DFT results

Task: estimate the LDA result for GaB5N5P (space group P3m1).
Answer: calculated E_gap 0.00 eV